Task: estimate the r2SCAN result for an O atom (bonded to 2 In and 1 Zn; to 3 In without the defect; 3.43 Å from the defect) at an O vacancy holding two H (charge 0; as two H on metals; the missing O was bonded to 1 In, 1 Ga and 1 Zn; nearest metals Ga at 1.8 Å, Zn at 2.2 Å, In at 2.3 Å, Zn at 2.8 Å and Ga at 3.6 Å) in InGaZnO4 (amorphous) (remark: such values missed their lab check; a learned potential made the glass; includes a lasting rearrangement of the glass).
Answer: nuclear quadrupole coupling constant C_Q of ¹⁷O 5.56 MHz and η (EFG) 0.25

Q: What does r2SCAN give for an O atom (bonded to 1 In and 2 Ga; 3.30 Å from the defect) at an O vacancy holding two H (charge +2; as one H on metal and a hydroxyl; the missing O was bonded to 4 In; nearest metals In at 2.1 Å, In at 2.2 Å, In at 2.3 Å, In at 2.6 Å and In at 3.6 Å) in non-crystalline In-Ga oxide of metal composition In:Ga = 2:1 (remark: such values missed their lab check; a learned potential made the glass)?
A: The nuclear quadrupole coupling constant C_Q of ¹⁷O is 4.83 MHz and the η (EFG) is 0.26.

Task: estimate the r²SCAN with semicore states result for an O atom (bonded to 2 Ga and 1 Zn at 1.82 to 2.01 Å) in amorphous InGaZnO_x (In/Ga/Zn molar ratio 1/4/1) (quenched, defect-free, sample ID 2) (remark: such values missed their lab check; a learned potential made the glass).
Answer: nuclear quadrupole coupling constant C_Q of ¹⁷O 4.93 MHz

Task: estimate the r²SCAN with semicore states result for an O atom (bonded to 1 In, 1 Ga and 2 Zn at 1.90 to 2.17 Å) in amorphous InGaZnO_x (In/Ga/Zn molar ratio 1/1/4) (quenched, defect-free, sample ID 1) (remark: such values missed their lab check; a learned potential made the glass).
Answer: nuclear quadrupole coupling constant C_Q of ¹⁷O -2.16 MHz

Task: estimate the r2SCAN result for an O atom (bonded to 2 In and 1 Zn; 2.01 Å from the defect) at an O vacancy (charge +2; the missing O was bonded to 3 In; nearest metals In at 1.9 Å, In at 2.1 Å, In at 2.6 Å, Zn at 2.9 Å and Zn at 3.3 Å) in non-crystalline In-Zn oxide of metal composition In:Zn = 1:1 (remark: such values missed their lab check; a learned potential made the glass).
Answer: nuclear quadrupole coupling constant C_Q of ¹⁷O 6.28 MHz and η (EFG) 0.46

Task: estimate the r2SCAN result for an O atom (bonded to 1 In, 1 Ga and 2 Zn; 3.36 Å from the defect) at an O vacancy holding one H (charge -1; as H on metal; the missing O was bonded to 1 In and 2 Ga; nearest metals Ga at 1.8 Å, Ga at 2.0 Å, Ga at 2.8 Å, In at 3.0 Å and Zn at 3.3 Å) in amorphous InGaZnO_x (In/Ga/Zn molar ratio 1/3/2) (remark: such values missed their lab check; a learned potential made the glass; metals trap two of the electrons, and in HSE06 such forms are almost never as stable as charge +1; includes a lasting rearrangement of the glass).
Answer: nuclear quadrupole coupling constant C_Q of ¹⁷O -2.25 MHz and η (EFG) 0.24

Task: estimate the HSE06 on r²SCAN geometries result for an O atom (bonded to 2 In and 2 Zn; 3.25 Å from the defect) at an O vacancy (charge 0; the missing O was bonded to 2 In, 1 Ga and 1 Zn; nearest metals Ga at 1.8 Å, In at 2.1 Å, In at 2.1 Å, Zn at 2.5 Å and Ga at 3.5 Å) in amorphous InGaZnO_x (In/Ga/Zn molar ratio 5/1/3) (remark: such values missed their lab check; a learned potential made the glass).
Answer: nuclear quadrupole coupling constant C_Q of ¹⁷O 2.04 MHz

Q: What does LAK on r²SCAN geometries give for an O atom (bonded to 1 In and 2 Ga; 2.64 Å from the defect) at an O vacancy holding one H (charge -1; as H on metal; the missing O was bonded to 3 Ga; nearest metals Ga at 1.6 Å, In at 1.8 Å, Ga at 2.1 Å, Ga at 3.1 Å and Ga at 3.4 Å) in amorphous In-Ga oxide (In:Ga = 1:5) (remark: such values missed their lab check; a learned potential made the glass; metals trap two of the electrons, and in HSE06 such forms are almost never as stable as charge +1; the sign means little, as η is near 1)?
A: The nuclear quadrupole coupling constant C_Q of ¹⁷O is -5.08 MHz.

Task: estimate the r2SCAN result for an O atom (of a hydroxyl; neighbours Zn at 2.07 Å (which has 4 O), Zn at 2.11 Å (4 O), In at 2.23 Å (5 O); H at 0.992 Å; 0.99 Å from the defect) at interstitial H (charge -1; as a hydroxyl; nearest metals Zn at 2.1 Å, In at 2.4 Å, Zn at 2.5 Å, Zn at 2.6 Å and Zn at 2.9 Å) in amorphous InGaZnO_x (In/Ga/Zn molar ratio 5/1/6) (remark: such values missed their lab check; a learned potential made the glass; the structure isn't a minimum in HSE06; it may ionize in a larger cell; metals trap two of the electrons, and in HSE06 such forms are almost never as stable as charge +1; includes a lasting rearrangement of the glass).
Answer: nuclear quadrupole coupling constant C_Q of ¹⁷O -4.22 MHz and η (EFG) 0.46

Task: estimate the r2SCAN result for an O atom (bonded to 1 In and 2 Ga; 3.73 Å from the defect) at interstitial H (charge -1; as a hydroxyl; nearest metals Zn at 2.4 Å, Ga at 2.5 Å, In at 2.5 Å, In at 3.0 Å and Ga at 3.2 Å) in amorphous In-Ga-Zn oxide (In:Ga:Zn = 2:2:1) (remark: such values missed their lab check; a learned potential made the glass; it may ionize in a larger cell; metals trap two of the electrons, and in HSE06 such forms are almost never as stable as charge +1; the sign means little, as η is near 1).
Answer: nuclear quadrupole coupling constant C_Q of ¹⁷O 4.02 MHz and η (EFG) 0.98

Q: What does LAK on r²SCAN geometries give for an O atom (bonded to 1 In, 2 Ga and 1 Zn; 2.68 Å from the defect) at interstitial H (charge -1; as a hydroxyl; nearest metals Zn at 2.5 Å, Ga at 2.6 Å, In at 2.8 Å, In at 2.9 Å and In at 3.0 Å) in amorphous InGaZnO_x (In/Ga/Zn molar ratio 2/3/1) (remark: such values missed their lab check; a learned potential made the glass; metals trap two of the electrons, and in HSE06 such forms are almost never as stable as charge +1; includes a lasting rearrangement of the glass)?
A: The nuclear quadrupole coupling constant C_Q of ¹⁷O is -1.98 MHz.

Task: estimate the HSE06 on r²SCAN geometries result for an O atom (bonded to 2 Ga and 2 Zn; 3.67 Å from the defect) at an O vacancy (charge 0; the missing O was bonded to 2 Ga and 2 Zn; nearest metals Ga at 1.5 Å, Ga at 1.7 Å, Zn at 2.5 Å, Zn at 2.6 Å and Ga at 3.3 Å) in amorphous Ga-Zn oxide (Ga:Zn = 5:1) (remark: such values missed their lab check; a learned potential made the glass).
Answer: nuclear quadrupole coupling constant C_Q of ¹⁷O 4.23 MHz

Task: estimate the HSE06 on r²SCAN geometries result for an O atom (bonded to 4 In at 2.02 to 2.39 Å) in amorphous InGaZnO_x (In/Ga/Zn molar ratio 3/1/2) (quenched, defect-free, sample ID 3) (remark: such values missed their lab check; a learned potential made the glass).
Answer: nuclear quadrupole coupling constant C_Q of ¹⁷O 2.10 MHz

Q: What does LAK on r²SCAN geometries give for an O atom (bonded to 1 In and 2 Zn; 2.61 Å from the defect) at interstitial H (charge -1; as H on metal; nearest metals Zn at 1.7 Å, In at 2.0 Å, Zn at 2.4 Å, Ga at 3.2 Å and In at 3.2 Å) in amorphous In-Ga-Zn oxide (In:Ga:Zn = 4:2:3) (remark: such values missed their lab check; a learned potential made the glass; usually not the lowest form at this charge)?
A: The nuclear quadrupole coupling constant C_Q of ¹⁷O is 3.61 MHz.

Task: estimate the r2SCAN result for an O atom (bonded to 2 Ga and 1 Zn; 3.64 Å from the defect) at interstitial H (charge -1; as H on metal; nearest metals Zn at 1.7 Å, Ga at 1.9 Å, Ga at 2.5 Å, Ga at 2.8 Å and Zn at 3.1 Å) in amorphous InGaZnO_x (In/Ga/Zn molar ratio 1/2/1) (remark: such values missed their lab check; a learned potential made the glass; usually not the lowest form at this charge; includes a lasting rearrangement of the glass).
Answer: nuclear quadrupole coupling constant C_Q of ¹⁷O 5.53 MHz and η (EFG) 0.53

Q: What does r2SCAN give for an O atom (bonded to 1 In, 1 Ga and 1 Zn at 1.86 to 2.18 Å) in amorphous In-Ga-Zn oxide (In:Ga:Zn = 2:1:1) (defect-free, quenched sample 1) (remark: such values missed their lab check; a learned potential made the glass)?
A: The nuclear quadrupole coupling constant C_Q of ¹⁷O is 4.66 MHz and the η (EFG) is 0.77.